DFT results

ordered Ga0.875Al0.125As (F-43m, cubic), substitutional gold impurity at the aluminum site, an ordered alloy by r²SCAN (remark: this charge state isn't settled) → shortest Au–As separation, defect charge 0 2.47 Å, magnitude of the Au displacement from its lattice site for defect charge 0 0.06 Å